DFT results

Task: estimate the r²SCAN+rVV10 result for a surface Ti atom (bonded to 8 Si, and to F of the adsorbate; level with the adsorbate-free surface's top heavy atom) beside intact adsorbed CH3F on clean C54-TiSi2(001) (surface coverage 0.64 nm⁻²) (remark: the thin slab distorts; the surface is metastable, as it has a lower form).
Answer: smallest bond length d(Ti–Si) 2.56 Å, longest Ti-Si bond distance 2.91 Å and length of the Ti-F bond to the adsorbed species 2.18 Å